First-principles data

| compound | space group | method | remark | result | experimental value |
|---|---|---|---|---|---|
| Sb2Se3 (diantimony triselenide) | Pnma | HSE06@PBE | - | calculated band gap 1.25 eV | band gap 1.2 eV (orthorhombic) |
| CoGe2 (cobalt digermanide) | P-3m1 | DFT-PBE | doubtful | net moment 0.10 μB/atom | - |